amorphous SiO2 surface bearing 4.1 OH groups per nm², reaction O-H* + SiH3Cl → O-SiH3* + HCl, 1.45 nm² cell, gas at 10 Pa by transition-state theory on rev-vdW-DF2//r²SCAN+rVV10 (remark: this method missed its lab check on sticking probabilities; one patch of a glass that a learned potential made; the adsorbed and transition states count from slightly different forms of the surface; the reference surface relaxed to a lower form; the slab has a lower form) => Arrhenius activation energy of the reaction from the adsorbed state (250 °C) 1.01 eV, log10 of the rate constant of the reaction from the adsorbed state in s⁻¹ (250 °C) 1.6
gaseous RhH2F⁻, doublet, anion of: fluorodihydridorhodium by ωB97X-D3(BJ) => Hirshfeld charge on the Rh atom -0.10 e, Hirshfeld charge on each H atom -0.18 e, Hirshfeld charge on the F atom -0.55 e, Hirshfeld spin population on the Rh atom 1.00, Hirshfeld spin population on each H atom 0.00, Hirshfeld spin population on the F atom 0.01
amorphous In-Ga oxide (In:Ga = 3:1), O atom (neighbours In at 2.04 Å (which has 6 O), In at 2.07 Å (6 O), In at 2.12 Å (6 O)), defect-free, quenched sample 3, 1 eV broadening, energy scale calibrated to ZnO's measured peak by r²SCAN with half a core hole (remark: not checked against measurements; a learned potential made the glass) => peak cross-section of the O K-edge absorption (1st of 3 peaks) 1.13 Mb, peak cross-section of the O K-edge absorption (2nd of 3 peaks) 0.71 Mb, peak cross-section of the O K-edge absorption (3rd of 3 peaks) 0.91 Mb
Te1 Zn1 (F-43m), 1/2[1-10](111) slip, in the shuffle set, under 3% tensile strain along the plane's normal, counting the work against that constant stress by PBEsol on r²SCAN geometries (remark: not checked against measurements) => unstable stacking fault energy (also relaxed sideways) 656 mJ/m²
a free-standing (100) film of 8 cation layers cut from rock salt (Fm-3m) MgO, at +2% biaxial strain, bare by r²SCAN+rVV10 (remark: not checked against measurements) => in-plane stress along the cell's 3.02 Å edge (of the equally strained bulk crystal, positive if tensile) 6.46 GPa, in-plane stress perpendicular to the cell's 3.02 Å edge (of the equally strained bulk crystal, positive if tensile) 6.46 GPa, in-plane shear stress magnitude along the cell's 3.02 Å edge (of the equally strained bulk crystal) 0.00 GPa, surface stress along the cell's 3.02 Å edge (positive if tensile) 3.65 N/m, surface stress perpendicular to the cell's 3.02 Å edge (positive if tensile) 3.65 N/m, magnitude of the shear surface stress along the cell's 3.02 Å edge 0.00 N/m
amorphous 3:2:1 indium-gallium-zinc oxide, O atom (bonded to 2 In and 2 Zn; 3.18 Å from the defect) at an O vacancy holding two H (charge +2; as one H on metal and a hydroxyl; the missing O was bonded to 2 In, 1 Ga and 1 Zn; nearest metals Ga at 1.9 Å, Zn at 2.4 Å, In at 2.7 Å, In at 3.0 Å and In at 3.7 Å) by r2SCAN meta-GGA (remark: such values missed their lab check; a learned potential made the glass) => quadrupole coupling C_Q of ¹⁷O 1.75 MHz, field-gradient asymmetry η 0.30
pristine AlN (10-10) facet, surface Al atom (bonded to 3 N, and to Cl of the adsorbate; level with the adsorbate-free surface's top heavy atom; Al-N 1.84 to 1.94 Å, Al-adsorbate Cl 2.24 Å; one of 2 alike) beside intact adsorbed TiCl4, coverage 1.08 per nm² by r²SCAN ΔSCF on r²SCAN+rVV10 geometries (remark: its lab check passed, but had no case like this; partly dissociated, with a bond stretched by over 18%; its calibration, in a metal, may not carry over) => core-level Al 2p3/2 binding energy (from the vacuum level of the adsorbate-free surface, calibrated to one measured line) 78.76 eV
amorphous In-Ga-Zn oxide (In:Ga:Zn = 4:2:3), Ga atom (bonded to 4 O; 2.88 Å from the defect) at an O vacancy holding two H (charge +2; as one H on metal and a hydroxyl; the missing O was bonded to 3 In; nearest metals In at 2.1 Å, In at 2.5 Å, Zn at 2.8 Å, In at 2.9 Å and Zn at 3.4 Å) by r2SCAN meta-GGA (remark: not checked against measurements; a learned potential made the glass; without the cell's charged background, about 0.2 eV higher per unit of positive charge; with the core hole its sign may differ) => initial-state Ga 1s binding-energy shift (relative to its element's mean in the defect-free film) 0.12 eV, initial-state Ga 1s binding-energy shift (relative to the same atom without the defect) 0.03 eV
amorphous 2:1:3 indium-gallium-zinc oxide, O atom (bonded to 3 In and 1 Zn; 2.86 Å from the defect) at an O vacancy holding two H (charge +2; as one H on metal and a hydroxyl; the missing O was bonded to 1 In and 2 Zn; nearest metals Zn at 1.9 Å, In at 2.2 Å, Zn at 2.4 Å, In at 3.1 Å and Zn at 3.6 Å) by r2SCAN meta-GGA (remark: not checked against measurements; a learned potential made the glass; without the cell's charged background, about 0.2 eV higher per unit of positive charge; with the core hole its sign may differ) => initial-state O 1s binding-energy shift (relative to its element's mean in the defect-free film) 0.34 eV, initial-state O 1s binding-energy shift (relative to the same atom without the defect) 0.10 eV
bare Ru(0001) slab, Zn atom (in CH3Zn; bonded to C, and to 3 Ru of the surface) of reacted ZnMe2 (split into CH3Zn (on Ru) and CH3 (on Ru)), coverage 0.99 per nm² by RPBE ΔSCF on r²SCAN+rVV10 geometries (remark: not checked against measurements; other products may be lower) => core-level Zn 2p3/2 binding-energy shift (relative to Zn bonded to 2 C in gaseous ZnMe2, after adding the adsorbate-free surface's work function) -2.81 eV
neutral Si–Ge bond hydrolysis in Si(GeH3)3–GeH3 (SiGe cluster model) in water, 3 further explicit waters, in pure water, an alternative to the lowest path found, associative path by PBE0-D3(BJ)/SMD//B3LYP-D4 (remark: this method missed its lab check; ωB97M-V's barriers for Ge and SiGe are far above those from measured etch rates) => Gibbs energy barrier at 25 °C (largest rise from the reactants or any minimum reached first) 138.1 kJ/mol
one added water molecule (whole or as two hydroxyls) in amorphous In-Ga oxide (In:Ga = 1:5), at a site beside a void where it rests at charge 0 as two hydroxyls, with O bonded to Ga at 1.89 Å, In at 2.20 Å, Ga at 2.26 Å, and O bonded to Ga at 1.93 Å, Ga at 1.94 Å, Fermi level at the conduction band minimum, against water vapour by HSE06 (relaxed in HSE06) (remark: a learned potential made the glass; not checked against measurements, and a related check on crystals missed; without dispersion; one site in one model) => formation energy (charge 0) -0.80 eV
W(110) (clean surface), reaction HfCp(NMe2)3 → C11H22HfN3* + H* (by C-H scission; HfCp(NMe2)3 = (cyclopentadienyl)tris(dimethylamido)hafnium) at a full inhibitor layer of CF3COOH (bound by CF3COOH → C2OF3* + O* + ½ H2; 3.4 per nm²), 1.48 nm² cell, gas at 10 Pa by transition-state theory on rev-vdW-DF2//r²SCAN+rVV10 (remark: not checked against measurements; a product has no bond to the surface, and might desorb; with estimated vibrations) => log10 of the reverse rate constant in s⁻¹ (250 °C) 7.4
bare (-111)-oriented monoclinic HfO2 surface, ordered monolayer of the carboxylic acid C13H10O2 (R-COOH → RCOO* + H*, R = biphenyl-4-yl, H* on a surface anion), 4.58 molecules per nm², 2 per cell by r²SCAN+rVV10 on rev-vdW-DF2 geometries (remark: this kind of calculation missed its lab check; such changes were mostly too negative) => change in work function on coating (the step in the vacuum level, with no band bending) -2.14 eV
one Sb atom on free-standing monolayer 1H-MoSe2 with O in place of one Se of the upper face, where it lands from below by r²SCAN+rVV10 => Bader charge of Sb 0.08 e, Hirshfeld moment of Sb 2.60 μB, net spin moment 3 μB, shortest Sb-Se distance 3.52 Å
TiN(001)/monoclinic ZrO2(010)/TiN(001) capacitor with excess oxygen (5.5 atoms/nm²), O atom (bonded to 1 H at 0.97 Å, 1 Ti at 2.06 Å and 1 Zr at 2.12 Å; bonded to the added H; 1.9 Å into the monoclinic ZrO2(010) from the electrode's outer plane) at interstitial H (2.0 Å into the monoclinic ZrO2(010) from the electrode's outer plane) in a stack by PBEsol ΔSCF on r²SCAN geometries (remark: atoms' shifts narrowly missed their lab check; one small model of the interface; the shift's zero is unsure by a few tenths of an eV) => core-level O 1s binding-energy shift (relative to the mean line 3 to 5.5 Å from the metal in the monoclinic ZrO2(010) without the defect) 1.02 eV, initial-state part of the O 1s shift (relative to the mean line 3 to 5.5 Å from the metal in the monoclinic ZrO2(010) without the defect) 0.54 eV, final-state (screening) part of the O 1s shift (relative to the mean line 3 to 5.5 Å from the metal in the monoclinic ZrO2(010) without the defect) 0.48 eV
B2 Ti1 (P6/mmm), substitutional silicon impurity at the titanium site by r2SCAN meta-GGA (remark: not checked against measurements; may not be converged with the cell's size) => solution energy (against bulk Si and bulk Ti) 6.37 eV
4H-polytype SiC, (000-1) surface with bilayer steps, remaining dangling bonds terminated by H, reaction SiH4(g) → SiH3* + H* (dissociative adsorption) at two neighbouring atoms of a step's edge (bare Si and bare Si), 2.62 nm² cell by rev-vdW-DF2//r²SCAN+rVV10 (remark: r2SCAN+rVV10 missed its lab check on barriers; a barrierless path may exist; a spin crossing wasn't calculated; its electronic state is in doubt) => reverse barrier 2.60 eV
180° domain boundary on (11-20) in wurtzite Al0.500Ga0.500N, the armchair inversion boundary, one random arrangement of 240 sites by r²SCAN+rVV10 => lattice constant a (of a single domain) 3.138 Å, lattice constant c (of a single domain) 5.083 Å
one Na atom on free-standing monolayer 1H-MoS2 with O in place of both S atoms of one column by RPBE on r²SCAN+rVV10 geometries (remark: the same calculation in r2SCAN+rVV10 missed its lab check) => binding energy (at its deepest site, against the free atom, positive if bound) 1.24 eV, energy relative to the free atom (at the transition state for passing through) 5.98 eV, energy relative to an adatom on the pristine sheet (at its deepest site) -0.37 eV, energy relative to an adatom on the pristine sheet (at the transition state for passing through) 6.85 eV
a free-standing (112) film of 8 cation layers cut from tetragonal (P42/nmc) Hf0.5Zr0.5O2, indexed on a 3.6 × 3.6 × 5.2 Å cell, Hf and Zr in alternate planes, with 1 × (O replaced by 2 F) on each face per 37 Å² cell by r²SCAN+rVV10 (remark: not checked against measurements; the film left that phase as it relaxed, and what it became depends on the search; the k-mesh can miss a band edge) => ionisation energy (mean of both faces) 8.18 eV, electron affinity (mean of both faces) 3.72 eV, theoretical band gap (counting any surface states) 4.45 eV
the reaction Ti(N(CH3)2)Cl2* → Ti(N(CH3)2)Cl* + Cl* on N/Ti-terminated TiN(100) by harmonic transition-state theory on optB88-vdW//rev-vdW-DF2 (remark: the same calculation in rev-vdW-DF2 missed its lab check on barriers) => log10 of the forward rate constant in s⁻¹ (200 °C) 2.7, log10 of the forward rate constant in s⁻¹ (300 °C) 4.4, log10 of the forward rate constant in s⁻¹ (400 °C) 5.7, log10 of the backward rate constant in s⁻¹ (300 °C, per site at unit coverages) 9.8
ZnF2(110) surface with one added formula unit of ZnF2, reaction Zn(acac)* + F* + Hacac(g) → Zn(acac)2* + HF(g) at the added Zn atom (originally bonded to 5 F), 1.65 nm² cell by rev-vdW-DF2//r²SCAN+rVV10 (remark: not checked against measurements) => reaction energy of the ligand's uptake -0.27 eV
SiFN(CH3)2 adsorbed on Si-terminated TiSi2(111) (Strukturbericht C54) by rev-vdW-DF2 => net Bader charge on the adsorbate -0.36 e, work function change on adsorption (one adsorbate per 1.36 nm²) -0.62 eV, highest harmonic wavenumber of the adsorbate 3008 cm-1
lone Ag atom on a substrate-free h-BN monolayer having a single vacancy at an N site by r²SCAN+rVV10 (remark: not checked against measurements) => barrier to pass through the sheet from where it lands (from above) 3.37 eV, barrier to pass through the sheet from where it lands (from below) 3.37 eV
single NH3 molecule on a free-standing nanoporous h-BN monolayer (one N and its three nearest neighbours removed, 6 pore-edge atoms substituted by O) by r²SCAN+rVV10 => zero-point correction to the energy relative to the free gas (at the transition state for passing through) 0.151 eV
HfO2 (polar orthorhombic Pca2₁) doped with Ca on 3.12% of the cation sublattice and charge-balanced by vacancies on 1.56% of O sites, (111) film at +3% biaxial strain, one quasi-random Hf31CaO63 cell, lowest unconstrained path found for polarization reversal in 32 formula units by r²SCAN+rVV10 => volume per cation site (at the transition state) 33.98 Å³, theoretical band gap (at the transition state) 4.52 eV
sinoite (Si2ON2), substitutional rhodium impurity at the silicon site, in the growth that favours it most, with chemical potentials relative to the elements of -0.3 eV for Rh and -1.69 eV for Si by r²SCAN with HSE06 band edges (remark: not converged with the cell's size; not checked against measurements) => formation energy with Fermi level at valence band top (charge +2) 5.10 eV, formation energy with Fermi level at valence band top (charge +1) 5.00 eV, formation energy with Fermi level at valence band top (charge 0) 6.67 eV, formation energy with Fermi level at valence band top (charge -1) 9.73 eV, formation energy with Fermi level at valence band top (charge -2) 14.06 eV, formation energy with Fermi level in mid gap 6.42 eV
reaction IrH(PF3)4(g) + 10 Al(CH3)2Cl(g) + 13 H2(g) → IrAl(s) + 5 Al(CH3)Cl2(g) + 4 AlF3(g) + 15 CH4(g) + 4 PH3(g) by ωB97M(2) with measured sublimation enthalpies and rev-vdW-DF2's formation energy of the solid (remark: the same calculation in ωB97M-V missed its lab check) => reaction enthalpy at 298 K -16.16 eV
CH3C(CH3)CH3 adsorbed on the Hf/N termination of HfN(100) by rev-vdW-DF2 (remark: this method missed its lab check; the program warned about an electronic state) => formation energy (against CH4(g) and H2(g)) 1.71 eV
surface reaction RuCl4(ads) + SiH3(ads) → RuCl3(ads) + SiH3Cl(ads) on the Ru/Si-terminated (110) surface of CsCl-type RuSi by r²SCAN+rVV10//rev-vdW-DF2 (remark: this method puts whole depositions too far uphill) => reaction energy (each species adsorbed separately) -0.36 eV
gas-phase dissociative ionization e⁻ + GaCl2(NHtBu) → GaCl(NHtBu)⁺ + Cl + 2 e⁻ by r²SCAN-D4//ωB97X-D3(BJ) (remark: not checked against measurements) => thermochemical threshold energy at 0 K 11.25 eV